Simulation summary

1. calcium cadmium oxide (CaCdO2) (space group #166): LAK mean atomic volume 13.9 Å³ per atom
2. Pb4GeS4Se (space group #160): DFT-HSE06 (remark: without LO-TO splitting) highest optical phonon frequency at Γ 243 cm^-1
3. LiGaSbH (space group P3m1): DFT-PBEsol formation enthalpy -0.18 eV per atom
4. ZrTaSi (space group Imma): DFT-HSE06 mean atomic volume 17.8 Å³ per atom